DFT results

a-InGaZnO₄ (cooling rate 270 K/ps), O atom (neighbours Ga at 1.83 Å (which has 4 O), Ga at 1.85 Å (4 O), In at 2.30 Å (3 O); 2.96 Å from the defect) at an O vacancy holding one H (charge -1; as H on metal; the missing O was bonded to 2 In and 1 Zn; nearest metals In at 1.9 Å, In at 2.0 Å, In at 2.6 Å, Ga at 3.2 Å and Ga at 3.3 Å) / LAK on r2SCAN geometries (remark: such values missed their lab check; a learned potential made the glass; metals trap two of the electrons, and in HSE06 such forms are almost never as stable as charge +1; includes a lasting rearrangement of the glass) / quadrupole coupling C_Q of ¹⁷O: 5.13 MHz / field-gradient asymmetry η: 0.72
dititanium nitride (P4₂/mnm, tetragonal), H bound to the N vacancy, H at a site neighboring 6 Ti / r²SCAN / vibrational energy ħω of H in the fixed host (lowest of three modes): 86 meV / vibrational energy ħω of H in the fixed host (middle of three modes): 97 meV / vibrational energy ħω of H in the fixed host (highest of three modes): 154 meV
the gas-phase dissociative ionization e⁻ + BCl(OH) → BCl + OH⁺ + 2 e⁻ / PBE0-D3(BJ)//ωB97X-D3(BJ) (remark: not checked against measurements) / thermochemical threshold energy at 0 K: 17.78 eV
an O vacancy near the interface of amorphous HfO2 on amorphous InGa3Zn2O8, 2.5 Å into the amorphous InGa3Zn2O8 from interface 1 / TASK (remark: one site in one model; shallow levels aren't counted; includes a wider rearrangement of the stack; a lower structure may be missing) / stable charge with the Fermi level at the VBM of amorphous InGa3Zn2O8: 2 e / stable charge with the Fermi level at the CBM of amorphous InGa3Zn2O8: 0.00 e
free-standing (100) slab of antipolar orthorhombic (Pbca) Hf₀.₅Zr₀.₅O₂ with 6 cation layers, indexed using lattice parameters 10.0, 5.2 and 5.1 Å, alternating planes of hafnium and zirconium, uptake of 4 H₂O per 27 Å² cell on each face / HSE06 on r2SCAN+rVV10 geometries (remark: not checked against measurements; some molecules are loosely bound and turn easily; sensitive to the arrangement of H; the k-mesh can miss a band edge) / ionisation energy (mean of both faces): 8.67 eV / electron affinity (mean of both faces): 3.04 eV / computed band gap (counting any surface states): 5.63 eV
reaction of Al(CH₃CH(CH₂)CH₃)2* with TaI₅* to form Al(CH₃CH(CH₂)CH₃)2I* and TaI₄* on Al-terminated Al₃Ta(110) / r2SCAN+rVV10//rev-vdW-DF2 (remark: the same calculation in rev-vdW-DF2 missed its lab check; close to its periodic image, so may depend on the cell's size; a lower minimum lies just before the saddle; the top lies below the separated reactants or products) / activation barrier from the separately adsorbed reactants: -0.17 eV
PdAsS (P2₁3, cubic), r2SCAN-relaxed structure / HSE06 / mean Fermi velocity: 4.23 ×10⁵ m/s
an isolated pair of neutral F and Mo atoms, lowest electronic state found, relative to the separate atoms / scalar-relativistic LDA (remark: not checked against measurements) / interaction energy (1.1 Å apart): 24.19 eV / interaction energy (1.2 Å apart): 12.33 eV / interaction energy (1.3 Å apart): 4.972 eV / interaction energy (1.4 Å apart): 0.578 eV / interaction energy (1.5 Å apart): -2.682 eV / interaction energy (1.6 Å apart): -4.583 eV
Al–ligand bond scission in Al(N(CH₃)₂)I* yielding AlI* and N(CH₃)₂* on the Al/Sc-terminated (111) surface of Al₃Sc / optB88-vdW//rev-vdW-DF2 (remark: the same calculation in rev-vdW-DF2 missed its lab check) / activation barrier from the adsorbed reactant: 0.72 eV
the reaction Al(CH3CH(CH2)CH3)I2* → Al(CH3CH(CH2)CH3)I* + I* on Al-terminated Al3Ti(110) / harmonic transition-state theory on rev-vdW-DF2 (remark: this method missed its lab check on barriers; an adsorbate has partly split) / log10 of the forward rate constant in s⁻¹ (200 °C): 11.8 / log10 of the forward rate constant in s⁻¹ (300 °C): 11.9 / log10 of the forward rate constant in s⁻¹ (400 °C): 12.0
Cl-covered α-cristobalite SiO₂(101) (Cl coverage 4.9 nm⁻²), reaction Cl* + aniline → NHPh* + HCl, 1.63 nm² of surface per supercell / r2SCAN+rVV10 (remark: this method missed its lab check on barriers) / activation barrier (from the adsorbed state): 1.07 eV / transition-state energy (relative to the separated reactants): 0.66 eV
[Hg(NH₃)₂(H₂O)₂]²⁺ in aqueous solution, disphenoidal, singlet / ωB97M-V/SMD//B3LYP-D4 with 12 explicit outer waters / total intrinsic atomic orbital charge on the outer waters: 0.37 e
Si(NCO)⁻ + F dissociation channel of isolated SiF(NCO)⁻ / ωB97M-V//ωB97X-D3(BJ) (remark: not checked against measurements) / dissociation energy at 0 K: 5.93 eV
CsCl-type PdIn, r2SCAN-relaxed structure / LAK / product ρλ of resistivity and mean free path (constant mean free path): 9.11 ×10⁻¹⁶ Ω m²
InCl3 adsorbed on TiN(111), with a full layer of NH in the places of the next N, coverage 1.08 per nm², intact / rev-vdW-DF2 (remark: an idealized termination) / shortest bond from adsorbate In to surface N: 2.36 Å
interstitial H in amorphous In-Ga oxide (In:Ga = 3:1), charge +1, as a hydroxyl whose O is bonded to In at 2.29 Å, In at 2.40 Å, In at 2.44 Å, with the next O 1.97 Å from H / r²SCAN (remark: a learned potential made the glass; this method's wavenumbers just missed their lab check) / harmonic O-H stretch wavenumber: 3441 cm-1 / O-H bond length: 0.981 Å / Bader charge of H: 0.59 e